Computed values

Task: estimate the DFT-r2SCAN result for Au2Ba2STeF2 (P4mm).
Answer: E_f -2.09 eV atom⁻¹

Task: estimate the BEEF-vdW result for Ni4Mo3WO16 (nickel molybdenum tungsten oxide) (C2).
Answer: E_f -1.62 eV atom⁻¹

Task: estimate the DFT (LDA) result for Sc3YSe3S3 (R3) (remark: doubtful: it includes the strain energy of another functional's geometry).
Answer: E_f -1.89 eV atom⁻¹

Q: What does DFT-PBEsol give for BiYBa2O2Te3 (Cm)?
A: The E_f is -1.85 eV atom⁻¹.

Q: What does DFT-PBEsol give for Zr2Ni3Si4 (zirconium nickel silicide) (P-3m1)?
A: The E_f is -0.48 eV atom⁻¹.

Task: estimate the N12 result for Pb2SnHg2Se5 (I4mm).
Answer: E_f -0.25 eV atom⁻¹

Q: What does rev-vdW-DF2 give for Sn3Ta2S3Se7 (P3m1)?
A: The E_f is -0.55 eV atom⁻¹.

Q: What does PET-MAD-S 1.6 (machine-learned potential) give for MgBaNH (P6_3mc)?
A: The E_f is -0.59 eV atom⁻¹.

Q: What does DFT-r2SCAN give for Ba2LaRuO6 (barium lanthanum ruthenium oxide) (P-1)?
A: The E_f is -2.71 eV atom⁻¹.

Task: estimate the TM result for ordered IrAl0.5Ga0.5 (Fm-3m).
Answer: E_f -0.69 eV atom⁻¹

Task: estimate the DFT-r2SCAN result for Nb5Ga2C3 (niobium gallium carbide) (R-3m) (remark: doubtful: it includes the strain energy of another functional's geometry).
Answer: E_f -0.66 eV atom⁻¹

Task: estimate the DFT-PBEsol result for HfB12 (hafnium boride) (Fm-3m).
Answer: E_f -0.20 eV atom⁻¹

Q: What does DFT-HSE06 give for Ta3W2 intermetallic (I4/mmm)?
A: The E_f is -0.08 eV atom⁻¹.

Task: estimate the MACE-MPA-0 (machine-learned potential) result for LiMnBi intermetallic (P4/nmm) (remark: not the ground state).
Answer: E_f 0.05 eV atom⁻¹

Task: estimate the DFT-r2SCAN result for MgSiS3 (C2/c).
Answer: E_f -1.08 eV atom⁻¹

Q: What does DFT (LDA) give for Ti3Co5Al4 intermetallic (Pmm2) (remark: doubtful: it includes the strain energy of another functional's geometry)?
A: The E_f is -0.48 eV atom⁻¹.

Q: What does rVV10 give for Al3Ga5N7As (P3m1)?
A: The E_f is -0.75 eV atom⁻¹.

Q: What does optB88-vdW give for Sn3TiSSe7 (P3m1)?
A: The E_f is -0.51 eV atom⁻¹.

Task: estimate the DFT-HSE06 result for Ta4Ir5P5 (I-4).
Answer: E_f -0.68 eV atom⁻¹

Task: estimate the DFT (LDA) result for YPt2Ni (P4/mmm).
Answer: E_f -0.79 eV atom⁻¹

Q: What does rVV10 give for NiSnBi intermetallic (R-3m)?
A: The E_f is -0.04 eV atom⁻¹.

Q: What does PET-OMat-S (machine-learned potential) give for LaEu2Al6Ge6 (lanthanum europium aluminum germanide) (P-31m)?
A: The E_f is -0.46 eV atom⁻¹.

Task: estimate the DFT-PBEsol result for Ca3Mg2Cu2As4 (calcium magnesium copper arsenide) (P-3m1).
Answer: E_f -0.87 eV atom⁻¹

Task: estimate the WC result for Au5In2Bi2 intermetallic (P-3m1) (remark: doubtful: it includes the strain energy of another functional's geometry).
Answer: E_f -0.07 eV atom⁻¹

Q: What does DFT-HSE06 give for MgAs2O6 (P-31m)?
A: The E_f is -1.71 eV atom⁻¹.

Task: estimate the DFT-r2SCAN result for Ta2Ca3O3S4 (P6_3).
Answer: E_f -2.35 eV atom⁻¹

Task: estimate the PET-OMAD-S (machine-learned potential) result for Ca2Sr2Sb2Se (I4/mmm).
Answer: E_f -1.23 eV atom⁻¹

Task: estimate the DFT-PBEsol result for BaNiS3 (barium nickel sulfide) (P6_3/mmc).
Answer: E_f -1.00 eV atom⁻¹

Q: What does PET-OMat-S (machine-learned potential) give for BaCa3Zn2N2As2 (Pm)?
A: The E_f is -0.84 eV atom⁻¹.

Task: estimate the DFT-r2SCAN result for Be7MgS5Se3 (P3m1).
Answer: E_f -1.12 eV atom⁻¹

Task: estimate the DFT-PBEsol result for UGeSe (I4/mmm).
Answer: E_f -0.77 eV atom⁻¹

Task: estimate the DFT-PBEsol result for Cs2WF5 (cesium tungsten fluoride) (P4/mmm) (remark: doubtful: a missing or small moment may come from starting with too little spin, or none).
Answer: E_f -2.29 eV atom⁻¹